DFT results

Calculations on layered hexagonal AlN alloyed with Mg and Ti (16.7% and 16.7% of the cation sublattice, respectively), flat layers imposed (pinned to the wurtzite polymorph's (0001) surface mesh, biaxial in-plane strain of 0%, cation disorder from a single Al<sub>32</sub>Mg<sub>8</sub>Ti<sub>8</sub>N<sub>48</sub> SQS) with DFT-PBEsol (remark: not checked against measurements) yield an energy relative to the wz film of 219.8 meV per formula unit.

With r2SCAN on r2SCAN+rVV10 geometries, we obtain for a C atom (in C10H28GeO2SbSi2; bonded to 3 H and Si; one of 6 alike) of the adsorbed product of the step O-Ge(OEt)3* + Sb(SiMe3)3 → O-Ge(OEt)2(Sb(SiMe3)2)* + SiMe3(OEt) (earlier: Ge(OEt)4 binds at O-H and loses OEt as EtOH) on α-cristobalite SiO<sub>2</sub>(101) surface with 4.9 single silanol groups per nm² (adsorption density 0.61 nm⁻²) (remark: the product may have lower forms; less sure, as electrons probably drifted into a level that the hole pulls down) a Bader charge of C with the core hole (hole charge included) of -1.44 e and an extra electrons in the adsorbate's Bader volumes with the core hole relative to the ground state (overestimate of charge transfer) of 0.06.

Calculations on a periodic (111) heterostructure of alternating CaTiO<sub>3</sub> and CaZrO<sub>3</sub> perovskite layers (2/2 superlattice, fully relaxed, space group Pc, pseudocubic axes with a ≤ b ≤ c) with DFT-PBEsol (remark: not checked against measurements) yield an average polar displacement of Ti along a of 0.015 angstrom, a mean polar off-centring of titanium along the b axis of 0.006 angstrom, a polar displacement parallel to c averaged over titanium sites of 0.006 angstrom and an ionic contribution to the polarization based on formal charges of 0.6 μC/cm².

Calculations on an O atom (bonded to 2 In and 1 Zn; 2.78 Å from the defect) at an O vacancy (charge 0; the missing O was bonded to 2 In and 1 Zn; nearest metals Zn at 1.6 Å, In at 1.7 Å, In at 1.8 Å, In at 3.3 Å and Zn at 3.6 Å) in non-crystalline In-Zn oxide of metal composition In:Zn = 1:2 with DFT-r2SCAN (remark: not checked against measurements; a learned potential made the glass; with the core hole its sign may differ) yield an initial-state chemical shift of the O 1s binding energy from its mean in the defect-free film of 0.03 eV and an initial-state O 1s core-level binding energy shift relative to the same atom in the defect-free structure of 0.18 eV.

With HSE06-D3//r2SCAN+rVV10, we obtain for Cr(CO)<sub>6</sub> precursor or reactant on an unpassivated monoclinic ZrO<sub>2</sub>(-111) surface (molecularly adsorbed at 0.75 per nm²) (remark: not checked against measurements) an E<sub>slab</sub>+ads − E<sub>slab</sub> − E<sub>ads</sub>,free of -1.56 eV.

Calculations on an In dangling bond (backed by two As and one O) with added H near the interface of Al2O3 on In-terminated InAs(001) (0.5 Å into the InAs from interface 2, the lower cation-terminated (001) face of InAs against Al2O3) with DFT-r2SCAN (remark: one site in one model; a nearby site is lower; a lower state of another sort isn't counted; a lower structure may be missing; not checked against measurements) yield a defect passivation energy with a reservoir of H<sub>2</sub> molecules and a mid-gap Fermi level in InAs (negative for an exothermic reaction) of 0.68 eV.

With harmonic transition-state theory on r2SCAN+rVV10//rev-vdW-DF2, we obtain for the dissociation of adsorbed RhCl(PF3)2 into adsorbed Rh(PF3)2 and Cl on Cl-precovered Rh(211) (5.6 Cl atoms per nm²) (slab area 1.78 × 10⁻¹⁴ cm² per cell) (remark: the same calculation in rev-vdW-DF2 missed its lab check on clean surfaces' barriers; a bond is so stretched that an adsorbate may be little more than its pieces; an adsorbed state may be short-lived; it may split as it lands; the saddle has no imaginary mode on a rigid slab; the slab's lower magnetic state isn't used; may be too fast, as any rise to the separated fragments isn't counted) a log10(k<sub>1</sub>/s⁻¹), forward step, T = 200 °C of 8.8, a log10(k<sub>1</sub>/s⁻¹), forward step, T = 300 °C of 9.4 and a log10(k<sub>1</sub>/s⁻¹), forward step, T = 400 °C of 9.9.

Calculations on the scandium–vacancy pair moving on the yttrium sublattice in bixbyite Y<sub>2</sub>O<sub>3</sub> (path: the lowest for long-range travel, charge -3) with DFT-r2SCAN (remark: a rival form or path lies close; not checked against measurements) yield a ΔP<sub>min</sub>, lowest principal value of the transition-state elastic dipole tensor less the orientational average of the ground-state one (P > 0 for expansion) of 1.2 eV, a ΔP<sub>2</sub> (ΔP<sub>1</sub> ≤ ΔP<sub>2</sub> ≤ ΔP<sub>3</sub>), principal values of the saddle-point elastic dipole minus the orientation-averaged ground-state dipole, positive = expansive of 9.7 eV and a largest principal value of the saddle-point elastic dipole tensor relative to the orientationally averaged ground-state dipole tensor (positive for lattice expansion) of 17.6 eV.